r²SCAN gives triclinic AgCuO8Se2 [P-1, #2] a bulk modulus of 48 GPa.
r²SCAN+rVV10 gives triclinic As2BaF12 [P-1, #2] a bulk modulus of 25 GPa.
r²SCAN predicts that SrPtZnAl [R3m] has a bulk modulus of 68 GPa.
r²SCAN+rVV10 predicts that triclinic C12H15NO4 [P-1, #2] has a bulk modulus of 11 GPa.
r²SCAN gives RhIr2Al3 [P4/mmm] a bulk modulus of 240 GPa.
r²SCAN gives monoclinic Cl2O7Pr2Ta2 [C2/m, #12] a bulk modulus of 139 GPa.
r²SCAN predicts that rhombohedral BiMg2O6Sb [R3, #146] has a bulk modulus of 135 GPa.
r²SCAN+rVV10 gives monoclinic Cs4O4Sn [P2_1/c, #14] a bulk modulus of 29 GPa.
r²SCAN predicts that tetragonal B2C5Dy5 [P4/ncc, #130] has a bulk modulus of 119 GPa.
r²SCAN gives trigonal AlAu4In2Sn3 [P3m1, #156] a bulk modulus of 80 GPa.
r²SCAN gives tetragonal AlGe3Ru4 [P4/mmm, #123] a bulk modulus of 231 GPa.
r²SCAN gives AgNiCo4S8 [F-43m] a bulk modulus of 107 GPa.
r²SCAN+U predicts that rhombohedral CoIn2O6Sn [R3, #146] has a bulk modulus of 172 GPa.
r²SCAN predicts that orthorhombic InSZr3 [Cmcm, #63] has a bulk modulus of 119 GPa.
r²SCAN predicts that trigonal AgCsF6Sn [P312, #149] has a bulk modulus of 22 GPa.
r²SCAN gives tetragonal Ge4La2MgRh3 [P-4m2, #115] a bulk modulus of 115 GPa.
r²SCAN predicts that ScAg3In [Cmcm] has a bulk modulus of 96 GPa.
r²SCAN gives ScRh3In2 [P-3m1] a bulk modulus of 167 GPa.
r²SCAN predicts that tetragonal Cu3LaY2 [P4/mmm, #123] has a bulk modulus of 68 GPa.
r²SCAN predicts that tetragonal Cr4NiV5 [P4/mmm, #123] has a bulk modulus of 145 GPa.
r²SCAN gives Tb3NS3 [Pnma] a bulk modulus of 73 GPa.
r²SCAN gives monoclinic La4O4Se4Ti [C2/m, #12] a bulk modulus of 70 GPa.
r²SCAN gives monoclinic CFeMnSc2Si2 [Cm, #8] a bulk modulus of 124 GPa.
r²SCAN+rVV10 gives orthorhombic F4Sn [Cmmm, #65] a bulk modulus of 41 GPa.
r²SCAN gives tetragonal Cu4PtSc5 [P4/mmm, #123] a bulk modulus of 104 GPa.
r²SCAN predicts that tetragonal GaPd4Pt4 [I4/mmm, #139] has a bulk modulus of 222 GPa.
r²SCAN gives tetragonal AgGaIn4 [I4/mcm, #140] a bulk modulus of 50 GPa.
r²SCAN gives triclinic O7P2Pb2 [P-1, #2] a bulk modulus of 51 GPa.
r²SCAN+rVV10 gives CrSnS3 [R-3] a bulk modulus of 30 GPa.
r²SCAN gives monoclinic Ca2Mg4Zn3 [C2/m, #12] a bulk modulus of 38 GPa.
r²SCAN gives triclinic FeGe4P4 [P1, #1] a bulk modulus of 103 GPa.
r²SCAN+U gives SrV4O10 [Cm] a bulk modulus of 99 GPa.